DFT results

1. Na₃Li₃ZnGa₂ in #8: AM05 (remark: doubtful: it includes the strain energy of another functional's geometry) energy of mixing ΔE_mix (reference states: Na₆ZnGa₂ and Li₆ZnGa₂, both in space group C2/m) 46.92 meV atom⁻¹